First-principles data

r2SCAN predicts that the (113) surface of Pd5GeSb (space group P4/mmm) has a surface energy of 1.3 J/m².
HSE06 gives CuNbO₃ (space group C2/m, no. 12) a net magnetic moment of 0.0 μB per atom.